Computed values

When orthorhombic YMgCdIn in Pmmm is calculated with DFT (r2SCAN), the volumetric mass density is 5.89 g/cm³, the decomposition energy (negative if stable) is 34 meV/atom, the E_coh is 2.73 eV/atom and the total DOS at the Fermi energy is 0.44 per eV per atom.
When orthorhombic FeAs2P2 in C2221 is calculated with DFT (r2SCAN), the volumetric mass density is 5.61 g/cm³, the decomposition energy (negative if stable) is 150 meV/atom and the E_coh is 3.54 eV/atom.